Calculated properties

When the reaction O-H* + Mo(C6H6)2 → O-Mo(C6H6)(C6H6·H)* at a full inhibitor layer of (dimethylamino)trimethylsilane (bound by SiMe3(NMe2) + H* → SiC3H9* + C2H7N; 2.8 per nm²), less one molecule per cell, on a-SiO2 slab with 4.1 surface OH per nm² (A = 1.45 nm², P = 10 Pa) is calculated with transition-state theory on HSE06-D3(BJ)//r²SCAN+rVV10 (remark: not checked against measurements; a structure isn't fully relaxed; one patch of a glass that a learned potential made; the slab has a lower form; with estimated vibrations), the log10 of the site-normalized forward reaction rate in s⁻¹ at 250 °C, treating the reaction as irreversible is -15.5.